Simulation summary

* F⁻-induced Si–O bond scission in the SiO2 model cluster Si(OH)2F-OSiH3 in water, 6 further explicit waters, etchant at 1 mol/L, associative path: r2SCAN-D4/SMD//B3LYP-D4 (remark: this method missed its lab check; the change with temperature is unreliable) log10(k_Eyring/s⁻¹) per bond at 80 °C with 1 mol/L etchant 4.7
* amorphous In-Ga-Zn-O (In:Ga:Zn = 5:1:3), O atom (neighbours Zn at 1.92 Å (which has 3 O), In at 2.08 Å (5 O), In at 2.15 Å (5 O), In at 2.57 Å (5 O); 2.55 Å from the defect) at an O vacancy holding one H (charge -1; as H on metal; the missing O was bonded to 4 In; nearest metals In at 1.7 Å, In at 1.8 Å, In at 2.2 Å, In at 2.4 Å and Zn at 3.2 Å): r2SCAN (remark: not checked against measurements; a learned potential made the glass; it may ionize in a larger cell; metals trap two of the electrons, and in HSE06 such forms are almost never as stable as charge +1; without the cell's charged background, about 0.2 eV higher per unit of positive charge; with the core hole its sign may differ) O 1s XPS binding energy shift (initial-state approximation) referenced to the mean of all O sites in the defect-free film -0.62 eV, initial-state chemical shift of the O 1s XPS binding energy from the same atom's defect-free value -0.36 eV
* ZnTe, substitutional vanadium impurity at the Zn site: HSE06 (remark: this method missed its lab check) highest thermodynamically stable charge state 1 e
* interstitial H at the (101) twin boundary in monoclinic HfO2, charge -1, one solute atom per 0.82 nm²: DD-PBE0 (remark: not checked against measurements; no finite-size charge correction) E_seg,min (bulk interstitial reference in HfO2, negative = bound) -0.43 eV
* clean Cu(111) surface, surface Cu atom (bonded to 11 Cu, and to Al of the adsorbate; 2.0 Å below the adsorbate-free surface's top heavy atom; one of 3 alike) beside the adsorbed product of the step AlMe* → Al* + Me* (earlier: AlMe3 monomer dissociates at its bond to Me, then the fragment gives Me to the face), coverage 1.14 per nm²: r2SCAN ΔSCF on r2SCAN+rVV10 geometries (remark: its lab check passed, but had no case like this; the product may have lower forms) Cu 2p3/2 core-level binding energy (CLBE, Fermi-level reference, aligned to one measured peak) 932.90 eV, ΔEB(Cu 2p3/2) relative to the substrate line 0.09 eV, initial-state contribution to the Cu 2p3/2 core-level shift relative to the substrate peak 0.08 eV, Cu 2p3/2 core-level shift from the substrate line (final-state part only) 0.01 eV
* α-cristobalite SiO2(101) slab with 4.9 single Si–OH groups per square nanometer of surface, reaction O-AlMe(OiPr)* + N2H4 → O-Al(OiPr)(NHNH2)* + CH4 (co-reactant's ligand exchange; following O-H* + AlMe2(OiPr) → O-AlMe(OiPr)* + CH4; the grafted Al is bonded to one O and one OH of the surface), 1.63 nm² cell: HSE06-D3(BJ)//r2SCAN+rVV10 calculated electronic gap of the thin slab model with its surface states prior to the reaction step 6.22 eV, top of the slab's occupied states referenced to vacuum before the step -7.50 eV, lowest unoccupied orbital energy of the unreacted slab on the vacuum scale -1.28 eV, calculated energy gap of the thin slab including surface states at the reaction's saddle point 5.82 eV, calculated E_LUMO − E_HOMO of the thin slab after the step (surface states counted, any volatile product removed) 4.96 eV, position of the slab's highest filled level on the vacuum scale following the reaction and release of any volatile product -6.07 eV
* N in a subsurface interstitial site of stepped Ru(10-15), 1.0 N atoms/nm², most stable site 2.15 to 4.3 Å deep: RPBE on rescaled rev-vdW-DF2 geometries (remark: the same calculation in rev-vdW-DF2 missed its lab check on pure metals) formation energy of absorbed N from gas-phase NH3 with 3/2 H2(g) as by-product (negative means exothermic) 2.97 eV, E − E(N on surface) 3.10 eV
* unsupported (100) nanosheet of 8 cation layers taken from cubic rock-salt AlN (Fm-3m), 2×2 cell, with 2 HF taken up on each face per 32 Å² cell: r2SCAN+rVV10 (remark: not checked against measurements; it may have no barrier to the lower form; only metastable) σ_surf along the 5.70 Å cell vector (tension-positive convention) 1.12 N/m, in-plane surface stress normal to the 5.70 Å lattice vector (positive = tensile) 1.12 N/m, magnitude of the shear component of the surface stress along the 5.70 Å axis 0.00 N/m
* the reaction Pt(CH2)(CH3)(cod)* → Pt(CH3)(cod)* + CH2* on Pt(111), cod: 1,5-cyclooctadiene: harmonic transition-state theory on RPBE//rev-vdW-DF2 log10 of the reverse rate constant in s⁻¹ at 300 °C, per site at unit coverages 4.8
* gaseous SiH3(OEt), name: ethoxysilane: binary-encounter-Bethe (BEB) theory on Hartree-Fock orbitals with an ωB97M-V threshold (remark: this method missed its lab check) peak electron-impact TICS 10.7 Å²
* gaseous Ni(dmamp)2, name: bis(1-dimethylamino-2-methyl-2-propoxo)nickel: binary-encounter-Bethe (BEB) theory on G0W0 levels//ωB97X-D3(BJ) (remark: not checked against measurements) peak electron-impact TICS 48.5 Å², electron energy at the ionization cross section maximum 80 eV
* amorphous Ga-Zn mixed oxide with a molar Ga-to-Zn ratio of 2:1, O atom (neighbours Ga at 1.86 Å (which has 4 O), Ga at 1.90 Å (3 O), Ga at 1.92 Å (4 O); 2.38 Å from the defect) at an O vacancy holding one H (charge +1; as H on metal; the missing O was bonded to 2 Ga and 2 Zn; nearest metals Ga at 1.7 Å, Ga at 2.2 Å, Zn at 2.5 Å, Zn at 2.5 Å and Zn at 2.9 Å): r2SCAN (remark: not checked against measurements; a learned potential made the glass; without the cell's charged background, about 0.2 eV higher per unit of positive charge; with the core hole its sign may differ) O 1s XPS binding energy shift (initial-state approximation) referenced to the mean of all O sites in the defect-free film 0.41 eV, initial-state chemical shift of the O 1s XPS binding energy from the same atom's defect-free value 0.79 eV